First-principles data

Calculations on Pb9TiO11 [P4] with HSE06+D3 yield a calculated band-gap energy (incl. SOC) of 2.22 eV, a density of 9.38 g cm⁻³ and an energy relative to competing phases of 64 meV atom⁻¹.
Calculations on orthorhombic Al$_{4}$GaSb$_{5}$ [Imm2] with G0W0 with spin-orbit coupling yield a calculated band gap of 1.57 eV. Experimentally, Al0.8Ga0.2Sb (alloy, F-43m) has a band gap of 1.49 eV (300 K, cast ingot, p-type 8.6e17 to 2.8e18 cm-3, optical).
With r2SCAN, we obtain for La3GaSi3 [Imm2] (remark: the magnetic order is undecided) a total magnetic moment per atom of 0.14 Bohr magnetons per atom.
With r2SCAN, we obtain for 211 MAX phase AlNb$_{2}$C (10$\bar{1}$0) a work function φ of 4.08 eV.
With HSE06, we obtain for Ag2CdGeTe4 [I-4] an E$_{f}$ of -0.27 eV/atom.
With r2SCAN, we obtain for tetragonal Mn$_{2}$YSi$_{2}$ [I4/mmm] an atomic volume of 15.8 Å^3/atom.
With r2SCAN+rVV10, we obtain for tetragonal HgGeSb$_{2}$ (213) [I$\bar{4}$2d] a specific surface energy of 0.56 J/m².
Calculations on L12 Al$_{3}$Sc (elements: metals) with LDA yield a minimum anti-site pair energy of 3.02 eV.
Calculations on AsTe3 [R-3m] with r2SCAN yield an atomic volume of 28.9 Å^3/atom.
Calculations on orthorhombic V$_{10}$BaO$_{15}$ [Cmce] with r2SCAN+U (remark: the magnetic order is undecided) yield a total magnetic moment per atom of 0.00 Bohr magnetons per atom.
With r2SCAN, we obtain for rhombohedral YLa$_{2}$As$_{2}$ [R$\bar{3}$m] a total magnetic moment per atom of 0.00 Bohr magnetons per atom.
With r2SCAN+rVV10, we obtain for Er5Au2Bi [I4/mcm] a {001} Wulff area fraction of 15.8 %.
Calculations on cubic ZrSrO$_{3}$ (100) [Pm$\bar{3}$m] with r2SCAN+rVV10 yield a specific surface energy of 1.35 J/m².
Calculations on the (010) surface of BiTaO4 [P-1] with r2SCAN yield a valence band maximum below the vacuum level of 5.79 eV.
Calculations on a $\mathrm{Cu_{Mg}}$ center in trigonal Mg$_{5}$Te$_{4}$Se [P3m1] with r2SCAN+rVV10, against HSE06's band edges yield a donor ionisation energy (E$_{C}$ − E$_{D}$) of 2.58 eV, an energy of the defect's acceptor level (E$_{VBM}$ = 0) of 0.83 eV and an ionisation energy of the defect's deepest level with respect to the closer band edge of 0.83 eV.
With HSE06, we obtain for monoclinic Ba$_{2}$O$_{2}$F$_{2}$ [C2/m] an E$_{f}$ of -2.96 eV/atom.